r2SCAN run on Sn₃NiHf₅ in P6₃/mcm finished: elastic shear modulus = 65 GPa, elastic modulus (E) = 166 GPa
r2SCAN run on AlCs₂HF₄ in Pnma finished: elastic shear modulus = 18 GPa, elastic modulus (E) = 45 GPa
r2SCAN run on 2H-CoBaO₃ finished: elastic shear modulus = 34 GPa, elastic modulus (E) = 93 GPa
r2SCAN run on MgNb2O6 in Pbcn finished: elastic shear modulus = 76 GPa, elastic modulus (E) = 195 GPa
r2SCAN run on FeCd₆O₈ in I4/mmm finished: elastic shear modulus = 47 GPa, elastic modulus (E) = 127 GPa
r²SCAN+rVV10 run on GaInZnSe₄ in I4̄ finished: elastic shear modulus = 23 GPa, elastic modulus (E) = 58 GPa
r2SCAN run on ZnNi₃Ho₄ in Pmm2 finished: elastic shear modulus = 24 GPa, elastic modulus (E) = 66 GPa
r2SCAN run on Mg4CdS5 in R3m finished: elastic shear modulus = 20 GPa, elastic modulus (E) = 54 GPa